- La-Al compound La₂Al₃ in Cmce: r2SCAN wavelength (dip in reflectance) 630 nm, reflectance (dip in reflectance) 57 %
- barium strontium gallium silicide BaSrGa₂Si₂ in P6₃/mmc: r2SCAN wavelength (dip in reflectance) 660 nm, reflectance (dip in reflectance) 33 %
- Hf-Sn-Bi compound HfSnBi in P4/nmm: r2SCAN+rVV10 wavelength (dip in reflectance) 740 nm, reflectance (dip in reflectance) 45 %
- Ca-In-Sn-Bi compound Ca₃In₃SnBi₂ in P6̄2m: r2SCAN+rVV10 wavelength (dip in reflectance) 630 nm, reflectance (dip in reflectance) 46 %
- ZrTe in P4/nmm: r2SCAN+rVV10 wavelength (dip in reflectance) 420 nm, reflectance (dip in reflectance) 34 %
- MgRuZn2 in P4/mmm: r2SCAN wavelength (dip in reflectance) 510 nm, reflectance (dip in reflectance) 38 %
- Ba-Zn-Ga compound Ba₂Zn₂Ga₃ in C2/m: r2SCAN wavelength (dip in reflectance) 390 nm, reflectance (dip in reflectance) 47 %
- Ba₃Ge₂Bi₂ in Immm: r2SCAN+rVV10 wavelength (dip in reflectance) 520 nm, reflectance (dip in reflectance) 33 %